With optPBE-vdW, we obtain for RhLa$_{2}$ (space group Fm-3m) an average volume per atom of 30.1 Å³ per atom. Calculations on AlInCl$_{6}$ (space group C2) with DFT (LDA) (remark: doubtful: it includes the strain energy of another functional's geometry) yield a formation energy of -1.53 eV per atom. With PET-OMat-S (machine-learned potential), we obtain for Be2SnGeAs4 (space group I-4) (remark: without LO-TO splitting) a highest Γ-point phonon frequency of 532 cm⁻¹. With rev-vdW-DF2, we obtain for PN2Cl5 (space group P1) a frequency of the lowest Γ-point optical mode (negative values denote imaginary frequencies) of -44.22 cm⁻¹. With r2SCANh, we obtain for Be4SeO3 (space group P-43m) a calculated band gap of 2.79 eV. With DFT-HSE06, we obtain for AgAuCa$_{2}$ (space group P4/mmm) a frequency of the lowest Γ-point optical mode (negative values denote imaginary frequencies) of 32.10 cm⁻¹. Calculations on NiCu$_{3}$ (space group Fm-3m) with DFT-PBEsol yield a frequency of the lowest Γ-point optical mode (negative values denote imaginary frequencies) of 191.8 cm⁻¹. With PET-OMat-S (machine-learned potential), we obtain for Al$_{7}$P$_{5}$Sb$_{2}$ (space group R3m) a K$_{0}$ of 68 GPa. Calculations on Ti$_{2}$CN (space group Pnnm) with DFT-PBEsol yield a density of states N(E) averaged over approximately E$_{F}$ ± 0.2 eV of 0.449 states/eV per atom. With TASK, we obtain for AlB$_{2}$N$_{3}$ (space group I-4m2) (+2.25% biaxial strain in the (110) plane, other dimensions held) a calculated band gap of 4.24 eV. Calculations on K$_{3}$PSe$_{3}$S (space group Cm) with DFT-PBEsol yield a calculated E$_{g}$^dir of 2.292 eV. Calculations on InScLiCa (space group F-43m) with optB88-vdW yield a formation energy of -0.24 eV per atom.